| formula | symmetry | theory | result |
|---|---|---|---|
| NiRhZn | No. 164 | r2SCAN meta-GGA | site moments (Rh) 0.43 μB |
| K2U(BO3)2 | No. 166 | r2SCAN+U | site moments (U) 1.68 μB |